wurtzite BeO (space group P63mc), C on Be's site
functional: DD-RSH-CAM
nearest-neighbour distance d_NN of C (neighbour: O), charge +2: 1.40 Å
C off-site displacement, q = +2: 0.00 Å
nearest-neighbour distance d_NN of C (neighbour: O), charge +1: 1.39 Å
C off-site displacement, q = +1: 0.31 Å
nearest-neighbour distance d_NN of C (neighbour: O), charge 0: 1.45 Å
C off-site displacement, q = 0: 0.89 Å

HfO2 (space group P4_2/nmc, #137), C_Hf
functional: r2SCAN meta-GGA
remark: this charge state isn't settled
nearest-neighbour distance d_NN of C (neighbour: O), charge -2: 1.34 Å
C off-site displacement, q = -2: 0.68 Å
nearest-neighbour distance d_NN of C (neighbour: O), charge -3: 1.43 Å
C off-site displacement, q = -3: 0.75 Å

YAG (Al5Y3O12) (space group Ia-3d, #230), C_O
functional: r2SCAN meta-GGA
remark: this charge state isn't settled
nearest-neighbour distance d_NN of C (neighbour: O), charge +4: 1.28 Å
C off-site displacement, q = +4: 1.71 Å
nearest-neighbour distance d_NN of C (neighbour: O), charge +3: 1.42 Å
C off-site displacement, q = +3: 1.30 Å
nearest-neighbour distance d_NN of C (neighbour: O), charge +2: 1.53 Å
C off-site displacement, q = +2: 1.22 Å

bixbyite Y2O3, C_O
functional: HSE06 hybrid DFT
nearest-neighbour distance d_NN of C (neighbour: O), charge +4: 1.30 Å
C off-site displacement, q = +4: 2.22 Å
nearest-neighbour distance d_NN of C (neighbour: O), charge +2: 1.34 Å
C off-site displacement, q = +2: 1.22 Å
nearest-neighbour distance d_NN of C (neighbour: Y), charge 0: 2.33 Å
C off-site displacement, q = 0: 0.16 Å

ZrO2 (space group Pca21), C on Zr's site
functional: r2SCAN meta-GGA
nearest-neighbour distance d_NN of C (neighbour: O), charge 0: 1.28 Å
C off-site displacement, q = 0: 1.28 Å
nearest-neighbour distance d_NN of C (neighbour: O), charge -2: 1.29 Å
C off-site displacement, q = -2: 1.64 Å

rhombohedral TiBaO3, C_Ba
functional: DD-RSH-CAM
nearest-neighbour distance d_NN of C (neighbour: O), charge +2: 1.26 Å
C off-site displacement, q = +2: 1.81 Å
nearest-neighbour distance d_NN of C (neighbour: O), charge +1: 1.26 Å
C off-site displacement, q = +1: 1.79 Å
nearest-neighbour distance d_NN of C (neighbour: O), charge 0: 1.34 Å
C off-site displacement, q = 0: 1.39 Å

hafnon (HfSiO4), C_Si
functional: HSE06 hybrid DFT
remark: this charge state isn't settled
nearest-neighbour distance d_NN of C (neighbour: O), charge +2: 1.25 Å
C off-site displacement, q = +2: 0.52 Å
nearest-neighbour distance d_NN of C (neighbour: O), charge +1: 1.28 Å
C off-site displacement, q = +1: 0.58 Å
nearest-neighbour distance d_NN of C (neighbour: O), charge 0: 1.41 Å
C off-site displacement, q = 0: 0.00 Å

ceria (CeO2) (space group Fm-3m), interstitial C
functional: DD-RSH-CAM
remark: this charge state isn't settled
nearest-neighbour distance d_NN of C (neighbour: O), charge +4: 1.26 Å
nearest-neighbour distance d_NN of C (neighbour: O), charge +3: 1.26 Å
nearest-neighbour distance d_NN of C (neighbour: O), charge 0: 1.31 Å

ferroelectric TaLiO3, C_Ta
functional: r2SCAN meta-GGA
nearest-neighbour distance d_NN of C (neighbour: O), charge +3: 1.30 Å
C off-site displacement, q = +3: 1.14 Å
nearest-neighbour distance d_NN of C (neighbour: O), charge -1: 1.30 Å
C off-site displacement, q = -1: 1.10 Å

cassiterite (SnO2), C_i
functional: HSE06 hybrid DFT
remark: this charge state isn't settled
nearest-neighbour distance d_NN of C (neighbour: O), charge +4: 1.29 Å
nearest-neighbour distance d_NN of C (neighbour: O), charge +2: 1.41 Å

ordered Hf0.5Zr0.5O2 (space group P2_1, #4), C_O, ordered alloy, substitution at a 2a site surrounded by 2 zirconium, 2 hafnium and 4 oxygen atoms, on average 2.38 Å away
functional: DD-RSH-CAM
remark: this charge state isn't settled
nearest-neighbour distance d_NN of C (neighbour: O), charge +1: 1.42 Å
C off-site displacement, q = +1: 0.45 Å
nearest-neighbour distance d_NN of C (neighbour: Zr), charge -2: 2.07 Å
C off-site displacement, q = -2: 0.06 Å

alpha-Ga2O3, C_i
functional: r2SCAN meta-GGA
nearest-neighbour distance d_NN of C (neighbour: O), charge +4: 1.30 Å
nearest-neighbour distance d_NN of C (neighbour: O), charge +2: 1.45 Å
nearest-neighbour distance d_NN of C (neighbour: O), charge -1: 1.35 Å
nearest-neighbour distance d_NN of C (neighbour: O), charge -2: 1.45 Å

α-quartz GeO2 (space group P3_121, #152), C_O
functional: r2SCAN meta-GGA
remark: this charge state isn't settled
nearest-neighbour distance d_NN of C (neighbour: O), charge -1: 1.30 Å
C off-site displacement, q = -1: 0.27 Å
nearest-neighbour distance d_NN of C (neighbour: Ge), charge -2: 1.85 Å
C off-site displacement, q = -2: 0.60 Å

alpha-TeO2 (space group P4_12_12, #92), C_O
functional: r2SCAN meta-GGA
remark: this charge state isn't settled
nearest-neighbour distance d_NN of C (neighbour: O), charge +4: 1.26 Å
C off-site displacement, q = +4: 1.34 Å
nearest-neighbour distance d_NN of C (neighbour: O), charge +2: 1.20 Å
C off-site displacement, q = +2: 0.59 Å
nearest-neighbour distance d_NN of C (neighbour: Te), charge -2: 2.05 Å
C off-site displacement, q = -2: 0.39 Å

rutile TiO2, C_Ti
functional: DD-RSH-CAM
nearest-neighbour distance d_NN of C (neighbour: O), charge +4: 1.28 Å
C off-site displacement, q = +4: 1.15 Å
nearest-neighbour distance d_NN of C (neighbour: O), charge 0: 1.28 Å
C off-site displacement, q = 0: 1.13 Å

MgO, C_Mg
functional: HSE06 hybrid DFT
nearest-neighbour distance d_NN of C (neighbour: O), charge +2: 1.29 Å
C off-site displacement, q = +2: 0.97 Å
nearest-neighbour distance d_NN of C (neighbour: O), charge +1: 1.40 Å
C off-site displacement, q = +1: 0.73 Å
nearest-neighbour distance d_NN of C (neighbour: O), charge 0: 1.22 Å
C off-site displacement, q = 0: 0.48 Å

ordered PbZr0.5Ti0.5O3 (space group R3m, #160), C_i
functional: HSE06 hybrid DFT
nearest-neighbour distance d_NN of C (neighbour: O), charge +4: 1.27 Å
nearest-neighbour distance d_NN of C (neighbour: O), charge -2: 1.42 Å

B-Ta2O5 (space group C2/c), C on O's site, on the 8f site with 2 Ta neighbours at a mean 1.92 Å
functional: HSE06 hybrid DFT
remark: this charge state isn't settled
nearest-neighbour distance d_NN of C (neighbour: O), charge +6: 1.27 Å
C off-site displacement, q = +6: 1.61 Å
nearest-neighbour distance d_NN of C (neighbour: O), charge +4: 1.27 Å
C off-site displacement, q = +4: 1.64 Å
nearest-neighbour distance d_NN of C (neighbour: O), charge +2: 1.28 Å
C off-site displacement, q = +2: 0.87 Å

hexagonal La2O3, C_i
functional: DD-RSH-CAM
nearest-neighbour distance d_NN of C (neighbour: O), charge +4: 1.26 Å
nearest-neighbour distance d_NN of C (neighbour: O), charge +2: 1.25 Å
nearest-neighbour distance d_NN of C (neighbour: O), charge 0: 1.30 Å
nearest-neighbour distance d_NN of C (neighbour: O), charge -1: 1.36 Å
nearest-neighbour distance d_NN of C (neighbour: O), charge -2: 1.38 Å

tetragonal TiPbO3 (space group P4mm, #99), C_Ti
functional: HSE06 hybrid DFT
nearest-neighbour distance d_NN of C (neighbour: O), charge +2: 1.25 Å
C off-site displacement, q = +2: 1.04 Å
nearest-neighbour distance d_NN of C (neighbour: O), charge 0: 1.24 Å
C off-site displacement, q = 0: 1.03 Å